crystal, symmetry, method, result
RbAg2Cd2Cl7, I4/mmm, r2SCAN+rVV10, effective mass of conduction electrons within the a–b plane 0.34 mₑ; electron effective mass along c 1.2 mₑ
Zn2(TeO3)Cl2, Pccn, r2SCAN+rVV10, m_e* along b 4.1 mₑ; electron effective mass along c 6.1 mₑ; electron effective mass m_e* along the a direction 11 mₑ
Ac2OsO6, P2_1/c, r2SCAN, electron m* at 7° relative to the a–b plane normal 8.2 mₑ; m_e* along b 9.3 mₑ; effective electron mass at 7° to the a direction 16 mₑ
RbNiRuBr6, P312, r2SCAN+U+rVV10, effective mass of conduction electrons within the a–b plane 17 mₑ
LaGaGe2O7, P21/c, r2SCAN, m_e* along b 0.37 mₑ; effective electron mass at 5° to the c direction 0.39 mₑ; electron eff. mass (5° off the (100) normal) 0.45 mₑ
NdYCrN4, P2_1/m, r2SCAN, m_e* along b 1.0 mₑ; effective electron mass at 5° to the c direction 1.3 mₑ; electron eff. mass (5° off the (100) normal) 6.2 mₑ
La4Ga6O15, Ima2, r2SCAN, electron effective mass m_e* along the a direction 0.38 mₑ; m_e* along b 0.40 mₑ; electron effective mass along c 0.43 mₑ
C9H10AsNO4, P-1, r2SCAN+rVV10, conduction-band effective mass at 15° from [011] 2.1 mₑ; conduction-band effective mass at 7° from [1−11] 6.7 mₑ; conduction-band effective mass at 3° from [110] 11 mₑ
Cs3Mn2Cl2F5, I4/mmm, r2SCAN+U, effective mass of conduction electrons within the a–b plane 0.52 mₑ; electron effective mass along c 0.41 mₑ
Rb2PbS2, P2_1/c, r2SCAN+rVV10, effective electron mass at 6° to the c direction 0.55 mₑ; m_e* along b 0.93 mₑ; electron eff. mass (6° off the (100) normal) 1.7 mₑ
Mn5(SO4)(OH)8, P-1, r2SCAN+U, conduction-band effective mass at 16° from [101] 0.50 mₑ; m_e* perpendicular to that axis 0.47 mₑ
PbOs2O2Cl6, Immm, r2SCAN+rVV10, electron effective mass m_e* along the a direction 0.12 mₑ; electron effective mass along c 39 mₑ; m_e* along b 48 mₑ
Li2HfTiRh2Sn2, P-4m2, r2SCAN, effective mass of conduction electrons within the a–b plane 2.5 mₑ; electron effective mass along c 1.9 mₑ
C14H12O2Se, C2/c, r2SCAN+rVV10, effective electron mass at 9° to the a direction 2.7 mₑ; m_e* along b 3.6 mₑ; electron m* at 9° relative to the a–b plane normal 12 mₑ
Cu3Fe4V6O24, P1, r2SCAN+U, electron effective mass m_e* (16° off the b-axis) 28 mₑ
C11H13NO3, P-1, r2SCAN+rVV10, effective electron mass at 4° to the a direction 1.9 mₑ; electron m* at 14° relative to the a–b plane normal 3.7 mₑ; electron effective mass m_e* (14° off the b-axis) 22 mₑ
CaGa4S7, Pmn2_1, r2SCAN, electron effective mass m_e* along the a direction 0.25 mₑ; electron effective mass along c 0.70 mₑ; m_e* along b 1.3 mₑ
BaCaMnS3, Cmcm, r2SCAN+rVV10, electron effective mass m_e* along the a direction 0.45 mₑ; m_e* along b 0.69 mₑ; electron effective mass along c 0.88 mₑ
BiSbO3, Pnnm, r2SCAN+rVV10, electron effective mass along c 0.51 mₑ; electron effective mass m_e* along the a direction 0.69 mₑ; m_e* along b 0.99 mₑ
Er2CuB4O10, P2_1/c, r2SCAN, conduction-band effective mass at 17° from [101] 11 mₑ; m_e* along b 22 mₑ; conduction-band effective mass at 20° from [10−1] 26 mₑ
CuCoV4O12, P1, r2SCAN+U, electron effective mass m_e* (5° off the b-axis) 9.4 mₑ; effective electron mass at 9° to the a direction 20 mₑ
Cd(XeF2)(BF4)2, P2_1/c, r2SCAN+rVV10, m_e* along b 1.5 mₑ; electron effective mass along c 3.1 mₑ
Li2NiSn3O8, R-3m, r2SCAN+U, effective mass of conduction electrons within the a–b plane 0.35 mₑ; electron effective mass along c 0.43 mₑ
Ca2Ga2GeO7, P2_1, r2SCAN, effective electron mass at 5° to the c direction 0.40 mₑ; m_e* along b 0.41 mₑ; electron eff. mass (5° off the (100) normal) 0.43 mₑ
C11H8ClN3O, P-1, r2SCAN+rVV10, effective electron mass at 3° to the a direction 1.9 mₑ; electron effective mass m_e* (7° off the b-axis) 20 mₑ; electron m* at 6° relative to the a–b plane normal 36 mₑ
Mg2Ga2Se5, P-3m1, r2SCAN+rVV10, effective mass of conduction electrons within the a–b plane 0.14 mₑ; electron effective mass along c 0.25 mₑ
Sr2BiAlS5, Cmc2_1, r2SCAN, electron effective mass m_e* along the a direction 0.26 mₑ; m_e* along b 2.7 mₑ; electron effective mass along c 5.8 mₑ
AcFeIrO6, P312, r2SCAN+U, effective mass of conduction electrons within the a–b plane 0.75 mₑ
K5SbO5, C2, r2SCAN, electron m* at 15° relative to the a–b plane normal 0.46 mₑ; effective electron mass at 15° to the a direction 0.49 mₑ; m_e* along b 0.51 mₑ
Mn2Te3O8, C2/c, r2SCAN+U, conduction-band effective mass at 8° from [10−1] 0.69 mₑ; conduction-band effective mass at 13° from [101] 3.2 mₑ; m_e* along b 4.0 mₑ
RbTl2YCl6, R3, r2SCAN+rVV10, effective mass of conduction electrons within the a–b plane 1.5 mₑ; electron effective mass along c 0.77 mₑ
apatite-type Sr10(PO4)6S, -, r2SCAN, effective mass of conduction electrons within the a–b plane 1.3 mₑ; electron effective mass along c 0.58 mₑ